PBEsol gives YScIn2N4 (I4/mmm, No. 139) (16 GPa) a volume of 11.8 Å³/atom.
r2SCAN gives CsKBrI (R3m) (-1% uniaxial strain along [0001]) a volume of 46.5 Å³/atom.
r2SCAN predicts that Ba2La2Cu2S4TeSe (Amm2, No. 38) has a volume of 28.3 Å³/atom.
MACE-MPA-0 (machine-learned potential) predicts that Gd2Rh6BC (Fm-3m, No. 225) has a volume of 14.9 Å³/atom.